Calculated properties

compound & space group & system & method & computed bandgap energy [eV] \\
\hline
LaCu3Ge2 & P6_3/mmc, no. 194 & (10-10) slab, film thickness 10.6 Å & HSE06 & 0.00 \\